DFT results

r2SCAN+D4 gives WMo₂Se₆ (space group P6̄2m) a density of 6.91 g/cm³ and an energy above competing phases of 24 meV/atom. rev-vdW-DF2 gives AgGaCl₄ (space group P1̄) a density of 3.23 g/cm³ and an energy above competing phases of 24 meV/atom. DFT-r2SCAN gives LiAgB2S5 (space group C2221) a density of 2.67 g/cm³, an energy above competing phases of 12 meV/atom and a cohesive energy of 4.09 eV/atom. Experimentally, SiAs2 (Pbam) has a density of 4.3 g/cm³. r2SCAN+rVV10 predicts that orthorhombic SiAs₂ has a density of 4.23 g/cm³, an energy above competing phases of -29 meV/atom and a cohesive energy of 3.75 eV/atom. r2SCAN+rVV10 predicts that Tl₂WSe₄ (space group Pnma) has a density of 7.08 g/cm³, an energy above competing phases of 44 meV/atom and a cohesive energy of 3.85 eV/atom. In experiments on AgCrO2 (R-3m), the density is 6.63 g/cm³ (delafossite type). DFT-r2SCAN predicts that delafossite AgCrO₂ (space group R3̄m) has a density of 6.70 g/cm³, an energy above competing phases of -30 meV/atom and a cohesive energy of 4.68 eV/atom. DFT-r2SCAN predicts that NbMn₆Ge₆ (space group P6/mmm) has a density of 7.88 g/cm³, an energy above competing phases of 30 meV/atom, a cohesive energy of 3.96 eV/atom and a states at Fermi level of 0.24 per eV per atom. When CoO(OH) (heterogenite, R-3m) is measured, the density is 4.931 g/cm³ (calculated from X-ray cell). DFT-r2SCAN predicts that CoO(OH) (space group P2₁2₁2₁) has a density of 5.62 g/cm³, an energy above competing phases of 15 meV/atom and a cohesive energy of 4.42 eV/atom. DFT-r2SCAN predicts that CuRhF6 (space group P312) has a density of 5.31 g/cm³, an energy above competing phases of 21 meV/atom and a cohesive energy of 3.59 eV/atom. DFT-PBE gives NaMn₂F₆ (space group C2/m) a density of 3.22 g/cm³, an energy above competing phases of 28 meV/atom and a cohesive energy of 4.25 eV/atom. DFT-PBE predicts that V2Pt (space group P-62m) has a density of 11.43 g/cm³, an energy above competing phases of 280 meV/atom, a cohesive energy of 5.63 eV/atom and a states at Fermi level of 1.85 per eV per atom. DFT-r2SCAN predicts that V11Ir2Si3 (space group Pmm2) has a density of 8.19 g/cm³, an energy above competing phases of 47 meV/atom, a cohesive energy of 5.52 eV/atom and a states at Fermi level of 0.90 per eV per atom.